{"formula": "Au3In", "sg": "Pm-3m, cubic", "case": "neutral missing In atom, 32 atoms/cell", "xc": "DFT-r2SCAN", "mean outward relaxation of the nearest neighbours around the defect [Å]": -0.071, "maximum displacement of a host atom from its unrelaxed position [Å]": 0.071}